PBEsol gives a neutral Cd-on-Te antisite (site 2 of 3) in CdHg5Te6 (space group P31m) (36-atom cell, from the pure elements) (remark: doubtful) a formation energy E_f of 1.69 eV. PBE gives a neutral O_i center in 1T'-TaTe2 (space group C2/m) (27-atom simulation cell, Te-rich chemical potentials) (remark: doubtful: it includes the strain energy of another functional's geometry) a formation energy E_f of -0.66 eV. PBE gives a neutral Cd_P center in Mg2CdPI2Cl (space group P4/mmm) (28-atom supercell, referenced to the pure elements) a formation energy E_f of 1.34 eV. PBEsol predicts that a neutral V_Si center (8-fold site) in Al8C3Si3 (space group P-1) (28-atom supercell, referenced to the pure elements) (remark: doubtful) has a formation energy E_f of 0.25 eV. PBE gives a neutral Mg_Al center (4-fold site) in MgAl2O4 (space group Imma) (28-atom supercell, referenced to the pure elements) (remark: doubtful: it includes the strain energy of another functional's geometry) a formation energy E_f of 3.61 eV. PET-OMat-S+D3(BJ) (machine-learned potential) gives a neutral Mo-on-W antisite in WMoS2Se2 (space group P-6m2) (24-atom cell, from the pure elements) a formation energy E_f of -0.37 eV. PBEsol predicts that a neutral H interstitial in TaW2N3 (space group P-6m2) (24-atom cell, from the pure elements) (remark: doubtful: it includes the strain energy of another functional's geometry) has a formation energy E_f of 1.40 eV. PET-OMAD-S+D3(BJ) (machine-learned potential) predicts that a neutral Se_S center (site 2 of 4) in WMo3S4Se4 (space group P3m1) (36-atom supercell, referenced to the pure elements) has a formation energy E_f of 0.65 eV. SevenNet-0 (machine-learned potential) predicts that a neutral Cu_i center in t-Se (27-atom supercell, referenced to the pure elements) (remark: doubtful: it includes the strain energy of another functional's geometry) has a formation energy E_f of 0.67 eV. PBE gives a neutral V_C center in Hf3CN2 (space group P-3m1) (24-atom supercell, referenced to the pure elements) a formation energy E_f of 2.02 eV. PBE+D3 gives a neutral O_i center in Ba2CuO2Cl (space group R-3m) (24-atom supercell, referenced to the pure elements) (remark: doubtful: it includes the strain energy of another functional's geometry) a formation energy E_f of -0.74 eV. LDA gives a neutral Hf_i center in ordered Hf0.5Zr0.5C (space group R-3m) (28-atom supercell, referenced to the pure elements) (remark: doubtful: it includes the strain energy of another functional's geometry) a formation energy E_f of 8.20 eV. r2SCAN predicts that a neutral As-on-Zn antisite in K4ZnAs2 (space group R-3m) (28-atom cell, from the pure elements) (remark: doubtful: it includes the strain energy of another functional's geometry) has a formation energy E_f of 0.67 eV. WC gives a neutral V_Cl center in Na3Cl2Br (space group I4/mmm) (30-atom supercell, referenced to the pure elements) (remark: doubtful: it includes the strain energy of another functional's geometry) a formation energy E_f of 4.42 eV. BLYP predicts that a neutral V_Si center (9-fold site) in WRuSi (space group P31m) (27-atom supercell, referenced to the pure elements) (remark: doubtful: it includes the strain energy of another functional's geometry) has a formation energy E_f of 1.05 eV. PBEsol gives a neutral Ti-on-Sr antisite in Sr2TiSnO6 (space group I4/m) (30-atom cell, from the pure elements) (remark: doubtful: it includes the strain energy of another functional's geometry) a formation energy E_f of 1.65 eV. LAK gives a neutral V_Ge center (site 1 of 6) in ordered Si0.5Ge0.5 (space group Cm) (36-atom simulation cell, Ge-rich chemical potentials) (remark: doubtful: it includes the strain energy of another functional's geometry) a formation energy E_f of 3.56 eV. PBEsol gives a neutral Pt vacancy in Ru3Pt (space group Pm-3m) (32-atom cell, Pt-rich) (remark: doubtful) a formation energy E_f of 3.72 eV. PBE gives a neutral Li_i center in SiO2 (space group P1) (24-atom simulation cell, Si-rich chemical potentials) (remark: doubtful: it includes the strain energy of another functional's geometry) a formation energy E_f of 1.19 eV. RPBE gives a neutral P vacancy (next to 1 Al and 3 Ga) in GaAlNP (space group P3m1) (under -1% of biaxial strain in the (0001) plane (on the ordered crystal's own axes), 32-atom cell, from the pure elements) (remark: doubtful: it includes the strain energy of another functional's geometry) a formation energy E_f of -0.13 eV. rev-vdW-DF2 gives a neutral W_S center in 2H-WS2 (space group P63/mmc) (24-atom simulation cell, S-rich chemical potentials) a formation energy E_f of 9.35 eV. MACE-MPA-0 (machine-learned potential) gives a neutral V_Cd center (site 1 of 4) in Cd2HgS3 (space group P3m1) (36-atom supercell, referenced to the pure elements) a formation energy E_f of 3.06 eV. SevenNet-0 (machine-learned potential) gives a neutral V_Si center in FeB-type LaSi (32-atom simulation cell, Si-rich chemical potentials) a formation energy E_f of 1.62 eV. PBE predicts that a neutral V_O center (4-fold site) in ordered Sn0.5Si0.5O2 (space group Cmmm) (24-atom supercell, referenced to the pure elements) has a formation energy E_f of 3.22 eV.